With r2SCAN+rVV10, we obtain for the band of the Mo-O stretch of O bonded to Mo (one mode per cell) at the reacting site before the step O-MoOCl3* + H2S → O-MoOCl2(SH)* + HCl (earlier: MoOCl4 binds at O-H and loses Cl as HCl) on OH-terminated α-cristobalite SiO2(101) with 4.9 single Si-OH groups per nm² (simulation cell of 1.6 nm²) (remark: not checked against measurements) an IR intensity per cell with the field normal to the surface of 11 km/mol. With PBEsol, we obtain for the band of the rock of NH2 bonded to Si (4 modes per cell) at the reacting site before the step N-H* + Hf(MeCp)2Me(OMe) → N-Hf(MeCp)2(OMe)* + CH4 on β-Si3N4(0001) with 6.0 NH2 and 6.0 NH per nm² (1.5 nm² cell) (remark: not checked against measurements) an IR intensity per cell with the field normal to the surface of 3.6 km/mol. With rev-vdW-DF2, we obtain for the band of the Si-H stretch of SiH bonded to three Si (one mode per cell) at the reacting site after the step SiH2* → SiH* + H* (bridging neighbouring atoms of two dimers in one row (Si and Ge)) on (001)-oriented silicon (2×1 surface, bare apart from the active site) (simulation cell of 2.4 nm²) (remark: not checked against measurements; the product may have lower forms) an IR intensity per cell with the field normal to the surface of 10 km/mol. Calculations on the band of the C-C stretch of CH3 bonded to C (one mode per cell) at the reacting site before the step Et* + H* → C2H6 (earlier: C2H6 dissociates at a bond to H) on bare ruthenium (0001) substrate (simulation cell of 1.0 nm²) with rev-vdW-DF2 (remark: not checked against measurements) yield an IR intensity per cell with the field normal to the surface of 0.6 km/mol. With PBEsol, we obtain for the band of the Hf-O stretch of OH bonded to two Hf (mixed with the bend of OH bonded to two Hf; the higher in wavenumber of 2 such; one mode per cell) at the reacting site after the step O-H* + HfBr4 → O-HfBr3* + HBr on hydroxylated m-HfO2(-111) surface (OH coverage: 2.3 nm⁻² terminal, 2.3 nm⁻² bridging) (simulation cell of 1.3 nm²) (remark: not checked against measurements; the product may have lower forms; less sure, as it couples to atoms that were held) an IR intensity per cell with the field normal to the surface of 0.4 km/mol. Calculations on the band of the Hf-N stretch of N bonded to two C and Hf (mixed with the rock of CH3 bonded to N; symmetric N-C stretch of CH3 bonded to N; 2 modes per cell) at the reacting site after the step S-H* + Hf(NMe2)4 → S-Hf(NMe2)3* + HNMe2 on Ge(100)-(2×1), with one SH and one H on each dimer, and every SH on the same side of the row (1.3 nm² cell) with PBEsol (remark: not checked against measurements; the product may have lower forms; rough, from few k-points) yield an IR band intensity per simulation cell (sum over both field directions parallel to the surface) of 48 km/mol. With PBEsol, we obtain for the band of the symmetric Mo-C stretch of CH3 bonded to three Mo (one mode per cell) at the reacting site after the step AlMe2(OiPr) → AlMe(OiPr)* + Me* on bare molybdenum (110) substrate (simulation cell of 1.1 nm²) (remark: not checked against measurements; the product may have lower forms) an IR intensity per cell with the field normal to the surface of 0.1 km/mol. With rev-vdW-DF2, we obtain for the band of the skeletal bend at CH bonded to two C (mixed with the skeletal bend at C bonded to two C and Si; the 4th highest in wavenumber of 4 such; one mode per cell) at the reacting site after the step O-H* + SiPh(OMe)3 → O-SiPh(OMe)2* + MeOH on hydroxylated α-Al2O3(0001), with 15.3 bridging OH per nm² (1.4 nm² cell) (remark: not checked against measurements; the product may have lower forms) an IR intensity per cell with the field normal to the surface of 0.1 km/mol.